- Gd-doped polar orthorhombic Hf0.5Zr0.5O2 (Pca2₁) with Gd on 12.5% of cation sites and charge-compensating vacancies on 3.12% of O sites, polar-phase (001) in-plane lattice, ε_∥ = +2%, this phase in its lowest-energy epitaxial orientation, single quasirandom Hf14Zr14Gd4O62 supercell: r2SCAN+rVV10 effective coordination number of Gd 6.8, mean bond length at Gd sites 2.334 Å, effective coordination number of Hf 6.4, mean bond length at Hf sites 2.128 Å, effective coordination number of Zr 6.4, mean bond length at Zr sites 2.148 Å
- polar orthorhombic (Pca21) HfO2 with Gd on 6.25% of the cation sites and compensating vacancies on 1.56% of the O sites, clamped to the polar phase's (111) plane at -3% biaxial strain, in its own lowest orientation, one quasi-random Hf30Gd2O63 cell: r2SCAN+rVV10 effective coordination number of Gd 6.8, mean bond length at Gd sites 2.292 Å, effective coordination number of Hf 6.6, mean bond length at Hf sites 2.107 Å, effective coordination number of O 3.3, mean bond length at O sites 2.112 Å